Calculations on amorphous Zr57Ti22Y21 oxide with r2SCAN+rVV10 (remark: a learned potential made the glass; this method failed its lab check; its conductivities tend to be low) yield a κ_AF(300 K) of 1.04 W/m·K and a thermal diffusivity D at T = 300 K of 0.414 mm²/s.

With r2SCAN+rVV10, we obtain for melt-quenched amorphous ITZO (Sn:Zn:In = 56:23:21) (remark: a learned potential made the glass; this method failed its lab check; its conductivities tend to be low) a κ_AF(300 K) of 0.781 W/m·K and a thermal diffusivity D at T = 300 K of 0.314 mm²/s.

Calculations on amorphous In62Al38 oxide with r2SCAN+rVV10 (remark: a learned potential made the glass; this method failed its lab check; its conductivities tend to be low) yield a κ_AF(300 K) of 0.786 W/m·K and a thermal diffusivity D at T = 300 K of 0.322 mm²/s.

With r2SCAN+rVV10, we obtain for melt-quenched amorphous In21.5Al8.5Zn6.5Sn4O59.5 (remark: a learned potential made the glass; this method failed its lab check; its conductivities tend to be low) a κ_AF(300 K) of 0.784 W/m·K and a thermal diffusivity D at T = 300 K of 0.311 mm²/s.

Calculations on melt-quenched amorphous Zr/Ta-doped Al2O3 (13 cation % Zr and 5 cation % Ta) with r2SCAN+rVV10 (remark: a learned potential made the glass; this method failed its lab check; its conductivities tend to be low) yield a κ_AF(300 K) of 1.27 W/m·K and a thermal diffusivity D at T = 300 K of 0.507 mm²/s.

With r2SCAN+rVV10, we obtain for melt-quenched amorphous germanium-antimony-tellurium-selenium (25 at.% Ge, 17 at.% Sb, 14 at.% Te and 44 at.% Se) (remark: a learned potential made the glass; this method failed its lab check; its conductivities tend to be low) a κ_AF(300 K) of 0.152 W/m·K and a thermal diffusivity D at T = 300 K of 0.117 mm²/s.

Calculations on melt-quenched amorphous germanium-silicon-selenium-sulfur (19 at.% Ge, 28 at.% Si, 40 at.% Se and 13 at.% S) with r2SCAN+rVV10 (remark: a learned potential made the glass; this method failed its lab check; its conductivities tend to be low) yield a κ_AF(300 K) of 0.183 W/m·K and a thermal diffusivity D at T = 300 K of 0.136 mm²/s.

With r2SCAN+rVV10, we obtain for glassy Bi₂O₃-Ta₂O₅ (molar ratio 61:39) (remark: a learned potential made the glass; this method failed its lab check; its conductivities tend to be low) a κ_AF(300 K) of 0.566 W/m·K and a thermal diffusivity D at T = 300 K of 0.271 mm²/s.

With r2SCAN+rVV10, we obtain for amorphous Zr84Ti16 oxide (remark: a learned potential made the glass; this method failed its lab check; its conductivities tend to be low) a κ_AF(300 K) of 1.07 W/m·K and a thermal diffusivity D at T = 300 K of 0.419 mm²/s.

With r2SCAN+rVV10, we obtain for melt-quenched amorphous silver-arsenic-sulfur (10 at.% Ag, 17 at.% As and 73 at.% S) (remark: a learned potential made the glass; this method failed its lab check; its conductivities tend to be low) a κ_AF(300 K) of 0.185 W/m·K and a thermal diffusivity D at T = 300 K of 0.121 mm²/s.

With r2SCAN+rVV10, we obtain for melt-quenched amorphous Nb18.7Ti6.9Zr4.5O69.8 (remark: a learned potential made the glass; this method failed its lab check; its conductivities tend to be low) a κ_AF(300 K) of 0.882 W/m·K and a thermal diffusivity D at T = 300 K of 0.386 mm²/s.

With r2SCAN+rVV10, we obtain for melt-quenched amorphous germanium-arsenic-antimony-tellurium (11 at.% Ge, 6 at.% As, 12 at.% Sb and 71 at.% Te) (remark: a learned potential made the glass; this method failed its lab check; its conductivities tend to be low) a κ_AF(300 K) of 0.148 W/m·K and a thermal diffusivity D at T = 300 K of 0.126 mm²/s.